Compound; System; Theory; Remark; Result
reaction Ni(iPr-dad)2* → Ni(CH3CH(CH3)NCHCHNC(CH3)CH3)(iPr-dad)* + H* on Al/Ni-terminated NiAl(110); iPr-dad: 1,4-diisopropyl-1,4-diazabutadiene; r2SCAN+rVV10//rev-vdW-DF2; this method puts whole depositions too far uphill; ΔE_rxn (species adsorbed separately) -1.49 eV
reaction dmap* + HI* → Hdmap* + I* on Ni(111); Hdmap: 1-dimethylamino-2-propanol, dmap: 1-dimethylamino-2-propoxide; rev-vdW-DF2; not checked against measurements; ΔE_rxn (species adsorbed separately) -1.15 eV
clean Ru(0001) surface; "reaction Ru(tmm)(CO)3 → Ru(tmm)(CO)2* + CO* (Ru(tmm)(CO)3 = tricarbonyl(trimethylenemethane)ruthenium) at a full inhibitor layer of iodoethane (bound by EtI → C2H4* + I* + ½ H2; 2.5 per nm²), lateral cell area: 1.57 nm²"; optB88-vdW//r2SCAN+rVV10; "not checked against measurements; the inhibitors move aside, over an unknown barrier"; ΔE_rxn (separated reactants → adsorbed products) -0.84 eV
amorphous Si3N4 with 4.3 NH2 and 4.3 NH per nm²; "reaction Hacac → acac* + H* (by O-H scission, opening one of the surface's Si-N bonds; Hacac = acetylacetone (enol)), 1.16 nm² cell"; optB88-vdW//r2SCAN+rVV10; "not checked against measurements; its edge-sharing tetrahedra may be unusually reactive; one patch of a glass that a learned potential made; the slab has a lower form"; ΔE_rxn (separated reactants → adsorbed products) -0.83 eV
scission of surface-bound CHOH into surface-bound CH and OH on the Si/Ti termination of Ti5Si3(0001); -; RPBE//rev-vdW-DF2; "not checked against measurements; its magnetic state may differ from rev-vdW-DF2's; the program warned about an electronic state"; ΔE_rxn (species adsorbed separately) -2.20 eV
amorphous SiO2 with 1.4 free OH per nm²; etch step (*O)3Si(OH) + H2O(g) → (*O)2Si(OH)2 + *OH (H2O breaking the Si-O back bond), at the Si that starts bonded to O at 1.62, O at 1.64, O at 1.64 and O at 1.66 Å, whose 1.66 Å bond breaks, 1.45 nm² cell; r2SCAN+rVV10; "not checked against measurements; one patch of a glass that a learned potential made; one site of one small amorphous model; other bonds change too; the surface is metastable, as it has a lower form"; ΔE_rxn from isolated reactants to product -2.00 eV
reaction CH2C* → CH2* + C* on Ni/Si-terminated NiSi(010) (axes b < a < c); -; r2SCAN+rVV10//rev-vdW-DF2; not checked against measurements; ΔE_rxn (species adsorbed separately) 0.14 eV
reaction RuO(OH)* → RuO* + OH* on Ru/Si-terminated CsCl-type RuSi(110); -; optB88-vdW//rev-vdW-DF2; this method puts whole depositions too far uphill; ΔE_rxn (species adsorbed separately) 0.17 eV
decomposition of surface-bound CH2C(CH)O to surface-bound CH2C(C)O and hydrogen adatom on Rh(111); -; rev-vdW-DF2; not checked against measurements; ΔE_rxn (species adsorbed separately) -0.10 eV
the reaction RhH(CO)2* → Rh(CO)2* + H* on Al/Rh-terminated RhAl(110); -; optB88-vdW//rev-vdW-DF2; this method puts whole depositions too far uphill; ΔE_rxn (species adsorbed separately) -0.38 eV
(2×1) Ge(100) with one bromine atom chemisorbed on each atom of the surface dimers; "etch step (*Ge)GeBr3 → *GeBr + GeBr2(g) (GeBr2 leaving; once the site has reacted with 2 Br2), periodic slab with a lateral area of 1.28 nm²"; RPBE//r2SCAN+rVV10; "r2SCAN+rVV10 missed its lab check on desorption; includes the strain of a crowded layer; may include the relief of strain in an etched pit; other bonds change too"; "ΔE_r (final state: separated products) -2.07 eV; E_des of the gaseous product -0.46 eV"
amorphous HfO2 film surface with an areal OH density of 6.7/nm²; "reaction O-[C4H12NSi]* + HfCp(NMe2)3 → O-Hf(C5H5)(NMe2)2* + [C4H12NSi]NMe2 (HfCp(NMe2)3 = (cyclopentadienyl)tris(dimethylamido)hafnium) at a full inhibitor layer of bis(dimethylamino)dimethylsilane (bound by SiMe2(NMe2)2 + H* → SiC4H12N* + C2H7N; 1.7 per nm²), less one molecule per cell,, lateral cell area: 1.19 nm²"; optB88-vdW//r2SCAN+rVV10; "not checked against measurements; one patch of a glass that a learned potential made"; "ΔE_rxn (separated reactants → adsorbed products) -1.45 eV; overall energy change of reaction from isolated reactants to isolated products 0.03 eV"
splitting of cyclo[CH(SiCl2)CHCHCHCH]* into cyclopentadienyl* and SiCl2* on C54-type TiSi2(111) with Si termination; -; RPBE//rev-vdW-DF2; "not checked against measurements; the surface itself rearranges"; ΔE_rxn (species adsorbed separately) -0.21 eV
otherwise H-passivated Si(001)-2×1 surface; "reaction SiHCl* → Si* + HCl(g) (elimination from an adsorbed fragment; the group's Cl leaves with one of its own H atoms) bridging the two atoms of one dimer (Si and Si), 2.36 nm² slab cell"; HSE06-D3(BJ)//r2SCAN+rVV10 with a CCSD(T) cluster correction; not checked against measurements; reaction energy to the adsorbed products, before desorption 2.29 eV
SiCH₃* + H* → CH₄* + Si* on the silicon-terminated (101̄2) surface of NbSi₂; -; RPBE//rev-vdW-DF2; not checked against measurements; ΔE_rxn (species adsorbed separately) 0.36 eV
decomposition of surface-bound (CH3)3CNH2 to surface-bound (CH3)3CNH and hydrogen adatom on Mo(321); -; r2SCAN+rVV10//rev-vdW-DF2; not checked against measurements; ΔE_rxn (species adsorbed separately) -1.31 eV
CH2CH* → CH2* + CH* on hex. MoSi2(10-11) (Si-term.); -; r2SCAN+rVV10//rev-vdW-DF2; not checked against measurements; ΔE_rxn (species adsorbed separately) -0.29 eV
amorphous Al2O3 film surface with an areal OH density of 7.2/nm²; "reaction O-[C4H12NSi]* + HfCl4 → O-HfCl3* + [C4H12NSi]Cl at a full inhibitor layer of bis(dimethylamino)dimethylsilane (bound by SiMe2(NMe2)2 + H* → SiC4H12N* + C2H7N; 1.8 per nm²), lateral cell area: 1.11 nm²"; ωB97M-V//r2SCAN+rVV10; "not checked against measurements; one patch of a glass that a learned potential made; the slab has a lower form"; ΔE_rxn (separated reactants → adsorbed products) -0.53 eV
p-OSG (SiCOH) with 2 CH3 per 3 Si (cell composition Si27C18O45H54); reaction Si-CH3 + HF → Si-F + CH4 of one molecule with one Si-CH3 bond, at one 1.84 Å bond picked for a low transition state, with the attacked Si bonded to O at 1.62, O at 1.62, O at 1.63 and C at 1.84 Å, and the leaving C to H at 1.09, H at 1.10, H at 1.10 and Si at 1.84 Å at angles of 110°, 111° and 111° to the bond; rev-vdW-DF2 on r2SCAN+rVV10 geometries; "the same calculation in r2SCAN+rVV10 missed its lab check on reaction energies; the glass is a bond-switching model"; energy of reaction (referenced to the free gas and pristine glass, with the byproduct desorbed to the gas phase, negative when favorable) -1.42 eV
amorphous MoO3 with 4.1 OH per nm² (a model of molybdenum's native oxide); "reaction [C6H6N]* + HfCl4 → Cl* + [C6H6N]HfCl3 at a full inhibitor layer of aniline (bound by aniline + OH* → C6H6N* + H2O; 2.7 per nm²), less one molecule per cell,, 1.46 nm² cell"; optB88-vdW//r2SCAN+rVV10; "not checked against measurements; a structure isn't fully relaxed; one patch of a glass that a learned potential made"; overall energy change of reaction from isolated reactants to isolated products 1.11 eV
amorphous Si2N2O (1.7 NH2/nm², 3.4 OH/nm², 3.4 NH/nm²); reaction O-H* + Ru(EtCp)2 → O-Ru(EtCp)* + EtCpH (Ru(EtCp)2 = bis(ethylcyclopentadienyl)ruthenium), lateral cell area: 1.18 nm²; optB88-vdW//r2SCAN+rVV10; "not checked against measurements; its edge-sharing tetrahedra may be unusually reactive; one patch of a glass that a learned potential made; the slab has a lower form"; "ΔE_rxn (separated reactants → adsorbed products) 0.15 eV; overall energy change of reaction from isolated reactants to isolated products 1.82 eV; annealed-surface reaction energy, separated reactants to separated products 1.74 eV; energy of desorption of the volatile product 1.67 eV"
reaction Mo(N(CH3)2)3(NH2)* → Mo(N(CH3)2)3(NH)* + H* on Mo/N-terminated β-Mo2N(001); -; r2SCAN+rVV10//rev-vdW-DF2; this method puts whole depositions too far uphill; ΔE_rxn (species adsorbed separately) -0.43 eV
α-AlF3(01-12) at its fivefold site; ligand transfer F* + SnCl4 → Cl* + SnFCl3, which hands Cl to a top Al atom (originally bonded to 5 F), 1.92 nm² cell; ωB97M-V//r2SCAN+rVV10; "not checked against measurements; the ligand ends on another atom"; ΔE_r from isolated reactants to desorbed products 0.67 eV
amorphous Si30B8O72 (borosilicate glass, 4 B : 15 Si); reaction B-O + H2O → B-OH + H-O of one molecule with one B-O bond, for cleavage of one typical 1.36 Å bond between the B under attack (bound to 3 O) and the departing O (bound to 1 B and 1 Si, bond angle 150°); r2SCAN on r2SCAN+rVV10 geometries; "the same calculation in r2SCAN+rVV10 missed its lab check on reaction energies; the glass is a bond-switching model"; energy of reaction from the separated gas molecule and glass, negative when energetically favored -0.13 eV